Calculated properties

formula & space group & case & method & remark & result \\
\hline
TaIrCo4 & F-43m & - & PBEsol+SOC & - & magnetic moment 0.85 μB/atom \\
Sc6Zn5Si & Cmmm & - & DFT-PBEsol & - & volume 17.8 Å³/atom \\
MnPb4 & Fmmm & +2% biaxial strain in the (001) plane & DFT-r2SCAN & not the ground state & longest distance from Pb to its first shell of neighbours 3.431 Å; strain normal to the (001) plane -0.542 % \\
Co7Pd & Imm2 & - & MACE-MPA-0 (machine-learned potential) & - & lowest optical phonon at the zone centre (negative if imaginary) 96.75 cm⁻¹ \\
α-WCl6 & - & +2.25% shear strain between [1-100] and [11-20] & DFT (LDA) & doubtful & hole mass (harmonic mean over directions) 4.027 m_e \\
AuAgPd6In4 & P3m1 & - & DFT-r2SCAN & - & volume 17.2 Å³/atom \\
ordered Cd0.5Hg0.5S & Pmc21 & - & DFT-HSE06 & - & energy relative to the Pna21 order -0.059 meV/atom \\
ZnAl2GeO6 & P-3m1 & - & HSE06+D3(BJ) & - & calculated smallest direct gap 0.638 eV \\